We ran r²SCAN+rVV10 on Ba<sub>7</sub>As<sub>4</sub>O (C2/m, #12) and found that its number of 5p electrons per barium atom in filled states is 5.9, its VBM-referenced center of mass of the occupied Ba 5p partial DOS is -13.05 eV, its number of 4s electrons per arsenic atom in filled states is 1.8, its VBM-referenced center of mass of the occupied As 4s partial DOS is -8.70 eV, its number of 4p electrons per arsenic atom in filled states is 4.9 and its VBM-referenced center of mass of the occupied As 4p partial DOS is -0.75 eV.
When Co2PrB2 (I4/mmm, #139) is calculated with r²SCAN, the number of 5d electrons per praseodymium atom in filled states is 2.1, the mean energy of the filled praseodymium 5d states measured from the Fermi level is -2.84 eV, the number of 3d electrons per cobalt atom in filled states is 7.8, the mean energy of the filled cobalt 3d states measured from the Fermi level is -2.36 eV, the number of 2p electrons per boron atom in filled states is 2.5 and the mean energy of the filled boron 2p states measured from the Fermi level is -3.38 eV.
When ZrZn2 (P6/mmm) is calculated with r²SCAN, the number of 4d electrons per zirconium atom in filled states is 3.6, the mean energy of the filled zirconium 4d states measured from the Fermi level is -1.65 eV, the number of 3d electrons per zinc atom in filled states is 9.9 and the mean energy of the filled zinc 3d states measured from the Fermi level is -7.17 eV.
We ran r²SCAN on Mg6Sn2Si (Immm) and found that its number of 5s electrons per tin atom in filled states is 1.7, its VBM-referenced center of mass of the occupied Sn 5s partial DOS is -7.78 eV, its number of 5p electrons per tin atom in filled states is 4.7, its VBM-referenced center of mass of the occupied Sn 5p partial DOS is -2.34 eV, its number of 3p electrons per silicon atom in filled states is 4.6 and its VBM-referenced center of mass of the occupied Si 3p partial DOS is -2.57 eV.
We ran r²SCAN on LiBC<sub>2</sub>O<sub>4</sub>F<sub>2</sub> (Cmcm, #63) and found that its number of 2p electrons per boron atom in filled states is 0.9, its VBM-referenced center of mass of the occupied B 2p partial DOS is -6.58 eV, its number of 2p electrons per carbon atom in filled states is 1.9, its VBM-referenced center of mass of the occupied C 2p partial DOS is -6.23 eV, its number of 2p electrons per oxygen atom in filled states is 4.7 and its VBM-referenced center of mass of the occupied O 2p partial DOS is -3.36 eV.
When Pd<sub>6</sub>Ge<sub>2</sub>P (P-62m, #189) is calculated with r²SCAN, the number of 3p electrons per phosphorus atom in filled states is 3.5 and the mean energy of the filled phosphorus 3p states measured from the Fermi level is -5.79 eV.
When the V-Mn-Ni compound V<sub>4</sub>Mn<sub>3</sub>Ni (Pmmm, #47) is calculated with r²SCAN, the number of 3d electrons per vanadium atom in filled states is 3.9, the mean energy of the filled vanadium 3d states measured from the Fermi level is -2.06 eV, the number of 3d electrons per manganese atom in filled states is 5.8, the mean energy of the filled manganese 3d states measured from the Fermi level is -2.58 eV, the number of 3d electrons per nickel atom in filled states is 8.8 and the mean energy of the filled nickel 3d states measured from the Fermi level is -2.66 eV.